Calculated properties

V1.25Mn0.75O5 (Pmmn), random alloy
functional: r2SCAN+rVV10
average sphere-integrated spin moment magnitude per Mn atom: 1.48 μB